RbNaO (space group #129), neutral point defect V_Rb, calculated in a cell of 24 atoms by DFT (PBEsol) -> total spin magnetic moment of the cell 1 μB, highest spin magnetic moment among all atomic sites 0.091 μB
Ti2Ni (space group #227), point defect Ag_Ti (6-fold site), sublattice concentration 1/16 by HSE06 hybrid DFT -> average DOS within approximately ±0.4 eV of the Fermi level 0.605 states/eV per atom
cesium lead bromide (space group #167), point defect Bi_Pb, sublattice concentration 1/6 by HSE06 hybrid DFT (remark: doubtful: it includes the strain energy of another functional's geometry) -> energy of substitution 2.24 eV
Y3GaO (space group #221), neutral point defect V_Y, supercell size: 40 atoms, reference: pure elements by PET-OMAD-S (machine-learned potential) -> E_form 1.16 eV
Ba3SrSi6 (space group Amm2) by GAM -> calculated electronic band gap 0.00 eV
Sc2Rh5CuB2 (space group P4/mbm), Fe substituting for Cu, 1 in 4 by r2SCAN meta-GGA -> lattice constant a 9.227 Å, unit-cell parameter c 3.049 Å, average distance from the impurity site to the 8 nearest atoms 2.578 Å, lattice volume change on a per-atom basis 0.294 %
Ca2MgO3 (space group Immm), S substituting for O (site 2 of 2), 1 in 15 by MS1 (remark: doubtful: it includes the strain energy of another functional's geometry) -> energy of substitution 2.96 eV
La8Ge5Bi (space group #82), point defect Sn_Ge (site 1 of 2), sublattice concentration 1/10 by r2SCAN meta-GGA -> lattice constant a 9.541 Å, unit-cell parameter c 9.483 Å, average distance from the impurity site to the 8 nearest atoms 3.340 Å, lattice volume change on a per-atom basis 1.320 %